Task: estimate the DFT-r2SCAN result for a Ga atom (bonded to 6 O; 3.67 Å from the defect) at an O vacancy holding one H (charge +1; as H on metal; the missing O was bonded to 1 In and 2 Ga; nearest metals Ga at 1.7 Å, Ga at 1.8 Å, In at 2.6 Å, Ga at 3.3 Å and In at 3.7 Å) in a-InGaO (In:Ga = 1:5) (remark: such values missed their lab check; a learned potential made the glass).
Answer: ⁷¹Ga C_Q -30.6 MHz and asymmetry parameter η of the electric field gradient tensor 0.26

Task: estimate the HSE06 on r2SCAN geometries result for a Ga atom (neighbours O at 1.81, 1.84 and 1.87 Å; H at 1.60 Å; nearest metal Ga at 3.04 Å; 1.6 Å from the defect) at an O vacancy holding two H (charge +2; as one H on metal and a hydroxyl; the missing O was bonded to 3 Ga; nearest metals Ga at 1.8 Å, Ga at 1.9 Å, Ga at 2.3 Å, Ga at 3.0 Å and Ga at 3.7 Å) in Ga₂O₃ in the amorphous phase (remark: such values missed their lab check; a learned potential made the glass).
Answer: ⁷¹Ga C_Q -15.2 MHz and asymmetry parameter η of the electric field gradient tensor 0.36